Computed values

Pnma BiF3(101) on R3m InSe(0001) by r2SCAN+rVV10 with HSE06 band edges => Ev(BiF3) - Ev(InSe) -3.49 eV
amorphous Hf0.6La0.4O1.8 on monolayer MoTe2 by dielectric-dependent PBE0 (remark: a learned potential made the glass; this method failed its lab check) => calculated band-gap energy of the gate insulator 5.834 eV
crystalline Ta3W on amorphous HfSiO4 with 2 O/nm² between them by r²SCAN (remark: a learned potential made the glass) => metal work function after separation from the dielectric 4.708 eV, unrelaxed Wad 2.272 J m⁻²
AlP (110)/Lu2WO6 (001) interface by r2SCAN+rVV10 with HSE06 band edges => Ev(AlP) - Ev(Lu2WO6) 2.97 eV, Ec(AlP) - Ec(Lu2WO6) 0.49 eV
Fe2B (001)/YNi2 (100) interface by r2SCAN+rVV10 => work of separation per unit area 4.34 J m⁻², shortest interatomic distance across the interface 1.97 Å, work function of Fe2B minus that of YNi2 1.43 eV
Hf2Ge (112)/Sr3SiO5 (110) interface by r2SCAN+rVV10 (remark: this method failed a lab check: work of separation) => work of separation per unit area 1.74 J m⁻²
CaNb2O6 (010)/ZnPtF6 (01-12) interface by r2SCAN+rVV10 => work of separation per unit area 0.94 J m⁻², shortest interatomic distance across the interface 1.95 Å, interface dipole (ID) -1.33 eV
TbHg (100)/GeAsSe (001) interface by r2SCAN+rVV10 => shortest interatomic distance across the interface 2.77 Å, interface dipole (ID) -1.83 eV
Ti5Si4 (100)/La2O2S (0001) interface by r2SCAN+rVV10 (remark: this method failed a lab check: work of separation) => work of separation per unit area 1.88 J m⁻²
Pnnm Pd2B(110) on P63mc Al4SiC4(10-10) by r2SCAN+rVV10 with HSE06 band edges (remark: this method failed a lab check: a barrier's change between two metals on one substrate) => ΦBn 1.03 eV, ΦBp 0.90 eV
LiZn (100)/Pt2Si (100) interface by r2SCAN+rVV10 => work of separation per unit area 2.71 J m⁻², shortest interatomic distance across the interface 2.36 Å, work function of LiZn minus that of Pt2Si -1.98 eV
CaF2 (110)/AgAlTe2 (101) interface by r2SCAN+rVV10 => work of separation per unit area 0.21 J m⁻², shortest interatomic distance across the interface 2.39 Å, interface dipole (ID) -0.60 eV
ZnSe/ZnSe0.8125Te0.1875 interface, (001) orientation, at the in-plane lattice constant of ZnSe by HSE06 with spin–orbit coupling => Ec(ZnSe0.8125Te0.1875) - Ec(ZnSe) 0.070 eV, Ev(ZnSe) - Ev(ZnSe0.8125Te0.1875) -0.388 eV, calculated energy gap of ZnSe 2.323 eV, calculated energy gap of ZnSe0.8125Te0.1875 2.005 eV
cubic NbN (100)/TaAs2 (20-1) interface by r2SCAN+rVV10 => work of separation per unit area 1.69 J m⁻², shortest interatomic distance across the interface 2.55 Å, work function of NbN minus that of TaAs2 -1.95 eV
interface between Al3Sc (111) and orthorhombic perovskite-structured SrHfO3 (001) by r2SCAN+rVV10 => film–substrate separation 1.58 Å
P21/m V2O5(001) on C2/m HgCdO2(100) by r2SCAN+rVV10 => work of separation per unit area 0.55 J m⁻², shortest interatomic distance across the interface 2.41 Å, interface dipole (ID) 1.45 eV
amorphous SiO2/largely crystalline HfO2 stack with an Ti–Pr oxide layer, 75% Ti and 25% Pr by r2SCAN with HSE06's opening (remark: a learned potential made the glass; 4f levels left out) => calculated band gap of the slab 4.311 eV
InGaP2 (100) [zincblende (110)]/SiO2 (100) (P4_12_12) interface by r2SCAN+rVV10 => shortest interatomic distance across the interface 1.66 Å
NiZn on BAs(001) by r²SCAN => specific interface energy γi 1.00 J m⁻²
diamond (100)–TiCu2Al interface by r2SCAN with HSE06 band edges (remark: this method failed its lab check) => ΦBn 4.34 eV, ΦBp 0.96 eV
LaYO3/Ba0.5Pb0.5ZrO3 interface, (001) orientation, at the in-plane lattice constant of LaYO3 by a dielectric-dependent hybrid with spin–orbit coupling (remark: this method failed a lab check: barrier for electrons) => Ec(Ba0.5Pb0.5ZrO3) - Ec(LaYO3) -1.880 eV
interface between CuPd (110) and anti-anatase-structured Mo2N (001) by r2SCAN+rVV10 => interface separation energy 3.41 J m⁻², adhesion work (no more than twice the surface energy of the metal) 3.41 J m⁻², Young's contact angle 42 degrees, film–substrate separation 2.22 Å
Ni3Sn4 on ZnO(0001) by r²SCAN => specific interface energy γi 1.00 J m⁻²
film of PdGe (101) on HgCdTe2 (100) [zincblende (110)] by r2SCAN+rVV10 with HSE06 band edges (remark: this method failed a lab check: a barrier's change between two metals on one substrate) => ΦBn -0.26 eV, ΦBp 0.70 eV